Simulation summary

| Formula | Space group | Theory | Mean W Bader volume [Å3] | Mean Ni Bader volume [Å3] |
|---|---|---|---|---|
| WNi | P21/m | DFT (r2SCAN) | 14.7 | 11.4 |